Simulation summary

GW (G₀W₀@PBE) run on K2NiF4-type barium orthoplumbate, under 20 GPa finished: theoretical minimum direct band gap = 3.160 eV
PBEsol run on ordered Cd0.5Zn0.5SnO2 (Pmm2) finished: D_calc = 6.664 g/cc, mean nearest-neighbour distance = 2.141 Å, cell length a = 3.522 Å, b = 4.231 Å, c lattice constant = 8.013 Å, mean distance between the tin site and the 6 closest atoms = 2.621 Å
SevenNet-l3i5 (machine-learned potential) run on zinc metastannate (R32) finished: bulk modulus B0 = 151 GPa
PBE run on Cr2HfCN2 (P3m1) finished: magnetic moment = 0.78 μB per atom
PBE run on Zr2HfO6 (P-3m1), under 7.5 GPa finished: volume strain εV = -2.902 %
Stillinger-Weber (force field) run on ordered Hg0.5Zn0.5S0.5Te0.5 (R3m) finished: Voigt–Reuss–Hill shear modulus = 22.19 GPa, E_Hill = 60.61 GPa, C11 = 112.6 GPa, C12 = 64.63 GPa, C13 = 56.34 GPa, C33 = 100.7 GPa
PBE0 run on BaTiO2S (Pmm2), -2.4% (010) biaxial strain finished: theoretical minimum direct band gap = 3.239 eV
PBEsol run on ordered Sn0.5Ge0.5 (Pmna), -0.5% (001) biaxial strain finished: V/N = 28.3 Å³/atom
PBE+D3 run on SrCuSb (F-43m) (remark: doubtful) finished: bulk modulus B0 = 56 GPa
PBE run on Pb3Hf2SnO9 (P4/mmm) finished: theoretical energy gap = 2.40 eV
PBE run on YRu2P2 (I4/mmm) finished: V/N = 15.8 Å³/atom
PBE run on KBBF (KBe2BO3F2), -1.5% (0001) biaxial strain finished: low-frequency dielectric constant = 5.4